Computed values

1. Ti(OiPr)4 adsorbed on W(110), with half a layer of O in threefold hollows (2×1), molecular adsorbate, areal density 0.59 nm⁻²: r²SCAN+rVV10 E_def(surface) 0.74 eV, E_def(adsorbate) 1.58 eV, interaction energy between the deformed adsorbate and the deformed surface -4.80 eV, nonlocal dispersion contribution to the adsorption energy -1.42 eV
2. low-cristobalite SiO2(101) (single-silanol coverage: 4.9 nm⁻²), band of the bend of OH bonded to Hf and In (one mode per cell) at the reacting site after the step Hf-O-H* + InMe3 → Hf-O-InMe2* + CH4 (earlier: HfCl4 binds at O-H and loses Cl as HCl, then H2O replaces the grafted group's Cl with OH, releasing HCl (three times)), cell covering 1.6 square nanometres: GGA-PBEsol (remark: not checked against measurements; noisy force constants; the product may have lower forms) IR intensity per cell with the field normal to the surface 0.8 km/mol
3. protolytic elimination of CH4 from Al(CH3)(OH)Cl + H2O to form Al(OH)2Cl in the gas phase: ωB97M-V//ωB97X-D3(BJ) (remark: this method missed its lab check on activation energies) enthalpy of the singlet transition state relative to the separated reactants at 298 K -5.6 kJ/mol
4. OH-terminated α-Al2O3(0001) with 15.3 bridging OH nm⁻², band of the bend of CH bonded to two C and Ru (the 4th highest in wavenumber of 5 such; 2 modes per cell) at the reacting site after the step O-H* + Ru(EtCp)2 → O-Ru(EtCp)* + EtCpH, cell covering 1.4 square nanometres: GGA-PBEsol (remark: not checked against measurements; the product may have lower forms; rough, from few k-points) IIR per cell (in-plane, x + y) 14 km/mol